Simulation summary

## a free-standing (001) film of 6 cation layers cut from antipolar orthorhombic (Pbca) Hf0.5Zr0.5O2, indexed on a 10.0 × 5.2 × 5.1 Å cell, Hf and Zr in alternate planes, with 5 H2O taken up on each face per 53 Å² cell
r2SCAN+rVV10 results
remark: not checked against measurements; the bare film is only metastable; some molecules are loosely bound and turn easily; sensitive to the arrangement of H
change in ionization potential relative to the bare film (from the bulk VBM, averaged over both surfaces): -0.78 eV

## a free-standing (101) film of 8 cation layers cut from polar orthorhombic (Pca21) HfO2, polar axis c, 1×2 cell, with 3 × (OH⁻ added on the positive face and H⁺ added on the negative face) per 73 Å² cell
r2SCAN+rVV10 results
remark: not checked against measurements; the bare film is only metastable; sensitive to the arrangement of H
change in ionization potential relative to the bare film (from the bulk VBM, averaged over both surfaces): -0.57 eV

## free-standing (100) slab of antipolar orthorhombic (Pbca) ZrO2 with 6 cation layers, indexed on a 10.1 × 5.3 × 5.1 Å cell, with 1 H2O taken up on each face per 27 Å² cell
r2SCAN+rVV10 results
remark: not checked against measurements; the bare film is only metastable; sensitive to the arrangement of H
change in ionization potential relative to the bare film (from the bulk VBM, averaged over both surfaces): -0.74 eV